Computed values

DFT (r2SCAN) gives Co21B6Sb2 (Fm-3m) an avg. Bader vol. (Co) of 10.1 Å3, an avg. Bader vol. (B) of 7.5 Å3 and an avg. Bader vol. (Sb) of 16.0 Å3.